Crystal  Space group  Case  Theory  Remark  Result
theta-aluminum(III) oxide  #12  interstitial Co diffusion, path: the lowest for long-range travel along one line, charge 0  r2SCAN  a rival form or path lies close; the supercell may bias an open shell's anisotropy; not checked against measurements  lowest eigenvalue of the saddle-point elastic dipole tensor relative to the orientation-averaged ground state (positive for lattice expansion) -4.1 eV; ΔP2 (ΔP1 ≤ ΔP2 ≤ ΔP3), principal values of the saddle-point elastic dipole minus the orientation-averaged ground-state dipole, positive = expansive -1.3 eV; highest principal value of the activation elastic dipole tensor (saddle point minus orientation-averaged ground state, positive for expansion) 5.8 eV
solution-phase reaction H2O + Al(OH)2(NHAlF2(H2O))(H2O) → Al(OH)2(NH2)(H2O) + AlF2(OH)(H2O) (H2O solvent)  -  1 M in pure H2O, no dissociation, no explicit solvent waters  LC-ωPBE-D3(BJ)/SMD//B3LYP-D4  checked against only a few measurements  reaction free energy at 25 °C -26.4 kJ/mol
a-Ga-Zn-O (cation ratio Ga:Zn = 5:1)  -  O atom (bonded to 2 Ga and 1 Zn; 3.68 Å from the defect) at interstitial H (charge -1; as a hydroxyl; nearest metals Zn at 2.5 Å, Ga at 2.5 Å, Ga at 2.5 Å, Ga at 2.6 Å and Ga at 2.8 Å)  r2SCAN  not checked against measurements; a learned potential made the glass; metals trap two of the electrons; includes a lasting rearrangement of the glass; without the cell's charged background, about 0.2 eV higher per unit of positive charge; with the core hole its sign may differ  initial-state contribution to the O 1s binding energy shift from the average over O atoms in the defect-free film -0.13 eV; initial-state contribution to the O 1s binding energy shift, referenced to the same atom with no defect present -0.21 eV
a-Ga-Zn-O (cation ratio Ga:Zn = 1:2)  -  Zn atom (with a share of the trapped electrons; neighbours O at 2.01, 2.02, 2.10 and 2.45 Å; nearest metal Zn at 2.61 Å; 1.61 Å from the defect) at an O vacancy (charge 0; the missing O was bonded to 4 Zn; nearest metals Zn at 1.5 Å, Zn at 1.6 Å, Zn at 1.9 Å, Zn at 2.2 Å and Zn at 3.1 Å)  HSE06 ΔSCF on r2SCAN geometries  not checked against measurements; a learned potential made the glass  core-electron binding energy shift ΔCEBE of Zn 2p from the Zn mean in the defect-free film 0.25 eV
fluorinated monoclinic HfO2(-111) with a surface F density of 18.3 × 10¹⁴ cm⁻²  -  surface O atom (bonded to 3 Hf; 3.3 Å below the adsorbate-free surface's top heavy atom; one of 2 alike) beside intact adsorbed SiMe3(OMe), coverage 0.76 × 10¹⁴ cm⁻²  r2SCAN on r2SCAN+rVV10 geometries  the surface is metastable, as it has a lower form; a bond of the surface opens  ground-state QTAIM charge of O -1.28 e; Bader atomic charge q(O) in the core-hole final state, hole charge counted -0.78 e; CLS_max − CLS_min for O 1s over like atoms (initial state) 0.15 eV
clean InP(111)A-2×2  -  reaction CBr4(g) → CBr3* + Br* (dissociative adsorption; CBr3 goes to the P atom and Br to the In atom) at two bonded surface atoms (bare In and bare P), 1.80 nm² cell  transition-state theory on r2SCAN+rVV10  this method missed its lab check on barriers; a spin crossing wasn't calculated  log10(rate/s⁻¹) per free site from the gas at 1 Torr, 400 °C 3.6; log10(rate/s⁻¹) per free site from the gas at 1 Torr, 550 °C 3.3; log10(rate/s⁻¹) per free site from the gas at 1 Torr, 700 °C 3.2; log10(k/s⁻¹) from the adsorbed state at 400 °C 11.1; log10(k/s⁻¹) from the adsorbed state at 550 °C 11.4; log10(k/s⁻¹) from the adsorbed state at 700 °C 11.7
180° domain wall on (010) in polar orthorhombic (Pca21) Zr0.875Ce0.125O2  -  same tetragonal pattern on both sides, polar layers in registry, one random alloy configuration, 216-site supercell  LDA on r2SCAN+rVV10 geometries  not checked against measurements; the walls aren't all flat  domain wall energy per unit area 154 mJ/m²
interstitial oxygen in amorphous gallium zinc oxide (Ga:Zn = 1:1)  -  charge -1, with O bonded to Zn at 1.98 Å, Ga at 2.01 Å, Zn at 2.06 Å, Zn at 2.19 Å  r2SCAN  a learned potential made the glass; a lower form of another sort isn't counted  QTAIM charge of that O atom -1.13 e
Hf0.5Zr0.5O2:(La,W) in the polar Pca2₁ phase, on 12.5% and 6.25% of cation sites respectively  -  stress-free, single Hf13Zr13La4W2O64 special quasirandom structure, collective polarization reversal through the Pbcm intermediate with oxygen crossing the cation planes  r2SCAN+rVV10  this method missed its lab check; real films switch at far lower fields  intrinsic coercive field for forward switching, from the steepest slope of the energy path 16.0 MV/cm; intrinsic coercive field from the maximum slope of the switching path, backward 19.6 MV/cm
ZrSSe/PtSe2 heterobilayer (ZrSSe on top, ordered S-Zr-Se from the bottom) at the midpoint between the AbC AcB and AbC BaC stackings  -  site order bottom to top, uppercase = anion, coherently strained layers  r2SCAN+rVV10  not checked against measurements  energy referenced to the AbC AcB stacking order 5.96 meV per unit cell; vdW gap d_vdW (atomic plane to atomic plane) 3.192 Å; Δφ (electrostatic potential in vacuum, above minus below) -39.8 mV
reaction Ni(dmap)* + H* → Ni* + Hdmap* on Ni/Si-terminated NiSi(010) (axes b < a < c)  -  Hdmap: 1-dimethylamino-2-propanol, dmap: 1-dimethylamino-2-propoxide  r2SCAN+rVV10//rev-vdW-DF2  this method puts whole depositions too far uphill  reaction energy for separately adsorbed reactants and products 1.71 eV
amorphous In-Ga-Zn-O (In:Ga:Zn = 5:1:3)  -  In atom (with a share of the trapped electrons; neighbours O at 2.17, 2.20, 2.25 and 2.36 Å; nearest metal Ga at 2.66 Å; 4.73 Å from the defect) at an O vacancy holding one H (charge -1; as H on metal; the missing O was bonded to 1 In, 1 Ga and 1 Zn; nearest metals Zn at 1.5 Å, In at 2.1 Å, Ga at 2.5 Å, Zn at 3.3 Å and Zn at 3.4 Å)  r2SCAN  such values missed their lab check, which had only other elements; a learned potential made the glass; it may ionize in a larger cell; metals trap two of the electrons, and in HSE06 such forms are almost never as stable as charge +1; the sign means little, as η is near 1  ¹¹⁵In NMR quadrupolar coupling parameter C_Q -292 MHz; EFG asymmetry parameter η 0.93
Si2Cl6 on iPr-amd-precovered Co/Si-terminated CoSi(100) (1.3 iPr-amd/nm²)  -  1.56 nm² cell, iPr-amd: N,N'-diisopropylacetamidinate  RPBE//rev-vdW-DF2  the same calculation in rev-vdW-DF2 missed its lab check on clean surfaces; an adsorbed state may be short-lived; the clean surface's cell may differ in width  shift in adsorption energy vs. the clean surface (positive if weaker) 1.23 eV
amorphous In-Ga oxide (In:Ga = 1:2)  -  O atom (bonded to 2 In and 1 Ga; 2.75 Å from the defect) at an O vacancy holding one H (charge +1; as H on metal; the missing O was bonded to 1 In and 2 Ga; nearest metals Ga at 1.9 Å, In at 2.3 Å, Ga at 2.5 Å, Ga at 2.8 Å and Ga at 3.5 Å)  LAK on r2SCAN geometries  such values missed their lab check; a learned potential made the glass; the sign means little, as η is near 1  ¹⁷O quadrupole coupling constant (C_Q) 3.97 MHz
beta-Ga2O3  C2/m  Cd on Ga's site, on the Ga site with 6 O neighbours at a mean 2.00 Å, net spin 1 μB at charge 0 and 0 μB at charge -1  HISS  such barriers missed their lab check, and real ones can be far lower  classical activation energy for electron capture at charge 0, from the CC diagram 1.13 eV; Marcus barrier height for electron trapping at the defect with charge 0 1.67 eV
the aqueous cleavage of the Si-N bond of Si(CH3)(NH2)2-NHSiH3 (a cluster model of SiCN) by HF with HCl  -  3 further explicit waters, etchant at 1 mol/L, its parts already together, associative path  ωB97M-V/C-PCM//B3LYP-D4  this method missed its lab check  Gibbs free energy of association of the separated reactants into the reactant complex at 25 °C -38.2 kJ/mol; first transition-state free energy referenced to the reactants at infinite separation (silicon–fluorine bond formation, 25 °C) -19.7 kJ/mol; relative free energy ΔG of the adduct IM1 at 25 °C (separated reactants taken as zero) -111.9 kJ/mol; Gibbs energy ΔG of the 2nd intermediate (addition complex) relative to the infinitely separated reactants at 25 °C -50.3 kJ/mol; G(INT3, adduct) − G(separated reactants) at 25 °C -85.3 kJ/mol; relative Gibbs energy of the post-reaction complex (25 °C, separated reactants as zero) -144.7 kJ/mol